Calculated properties

r2SCAN predicts that triclinic AgCa₂IrO₆ [P1, no. 1] has a shear modulus of 33.9 GPa, a Young's modulus of 91.1 GPa, a Poisson ratio of 0.35, a density of 6.11 g/cm³, a hydrostatic bulk modulus of 89.3 GPa and a universal anisotropy index of 0.94.